a mean-field microkinetic model on rev-vdW-DF2 (worse than guessing on published processes) predicts that thermal ALD of Cu on Cu(111) from [Cu(Me-amd)]2, then O3, then H2 (doses: 10 Pa for 2 s then 100 Pa for 10 s then 100 Pa for 10 s, with 5 s purges, Me-amd: N,N'-dimethylacetamidinate) (remark: this model missed its lab check; the precursor already loosens a ligand as it lands; the model has no sink for the precursor's carbon, so any that stays limits growth; no sign that the precursor is stable; saturation is unsure, as dense layers rebuild the surface; rests on which adsorbates are assumed to crowd each other; the film may be impure) has a maximum deposition temperature within the ALD window, scanned from 50 to 400 °C of 125 °C.